{"compound": "CeCu2O4Sr", "space_group": "P2/m", "method": "r2SCAN+U", "ρ_calc [g/cm^3]": 5.08, "decomposition energy (negative if stable) [meV per atom]": 34}
{"compound": "La5O2Zn2", "space_group": "Ima2", "method": "r2SCAN+rVV10, with independent particles", "film k at 248 nm": 1.36, "refractive index n of the film at 248 nm": 1.45}
{"compound": "CMnPaSb", "space_group": "P4/nmm", "system": "temperature: 300", "method": "r²SCAN", "remark": "without scattering by spins", "r2SCAN Boltzmann-transport lattice thermal conductivity κ_l along the best-conducting direction at room temperature [W/(m·K)]": 10.06, "r2SCAN-BTE orientationally averaged lattice thermal conductivity at room temperature in the isotopically pure limit [W/(m·K)]": 7.45, "BTE-calculated LTC along the a axis at room temperature using r2SCAN [W/(m·K)]": 10.06, "phonon thermal conductivity along b at room temperature from r²SCAN Boltzmann transport calculations [W/(m·K)]": 10.06, "κ_L along c at room temperature (r2SCAN-BTE) [W/(m·K)]": 2.08}
{"compound": "LiPdRhSb", "space_group": "P4/nmm", "method": "r²SCAN", "magnetic moment [Bohr magnetons per atom]": 0.00}
{"compound": "AuPd2Ra2", "space_group": "Cmcm", "method": "r²SCAN", "shear modulus [GPa]": 16, "modulus of elasticity [GPa]": 42}
{"compound": "BaS8", "space_group": "C2", "method": "r²SCAN", "average sound velocity v_m [km s⁻¹]": 1.81, "maximum speed of sound in any direction [km s⁻¹]": 3.61, "slowest speed of sound in any crystal direction [km s⁻¹]": 1.24, "polycrystalline acoustic impedance [MRayl]": 7.8, "κ_min (Cahill, 300 K) [W/(m·K)]": 0.37}
{"compound": "As3Ge2P", "space_group": "Pmm2", "system": "(011) surface plane", "method": "r²SCAN", "E_surf [J m⁻²]": 0.48}
{"compound": "AlCsHgTe3", "space_group": "C2/c", "method": "r²SCAN", "shear modulus [GPa]": 9, "modulus of elasticity [GPa]": 25}